orthorhombic Sc3CP (Cmcm, orthorhombic)
functional: r2SCAN
44 component of the elastic stiffness tensor in Voigt notation: 77.9 GPa
55 component of the elastic stiffness tensor in Voigt notation: 82.9 GPa
66 component of the elastic stiffness tensor in Voigt notation: 92.1 GPa

monoclinic La4Ti3O8S4 (C2, monoclinic)
functional: r2SCAN
44 component of the elastic stiffness tensor in Voigt notation: 75.0 GPa
55 component of the elastic stiffness tensor in Voigt notation: 59.1 GPa
66 component of the elastic stiffness tensor in Voigt notation: 53.5 GPa
15 component of the elastic stiffness tensor in Voigt notation: 15.0 GPa
25 component of the elastic stiffness tensor in Voigt notation: 3.0 GPa
35 component of the elastic stiffness tensor in Voigt notation: 8.4 GPa

monoclinic InSnF3 (P2_1/m, monoclinic)
functional: r²SCAN+rVV10
remark: elastically unstable
46 component of the elastic stiffness tensor in Voigt notation: -12.8 GPa

monoclinic Mn2Co (C2/m, monoclinic)
functional: r2SCAN
46 component of the elastic stiffness tensor in Voigt notation: -2.6 GPa